Simulation summary

Formula & Space group & System & Theory & Result \\
\hline
HBr phase III & - & external pressure of 1 GPa & HSE06+D3 & theoretical band gap 6.0 eV \\
tetragonal Sc$_{2}$AgAsSe$_{2}$ & I$\bar{4}$m2 & uniaxial strain ε = +1% along [100] & optB88-vdW & volume 28 Å³/atom \\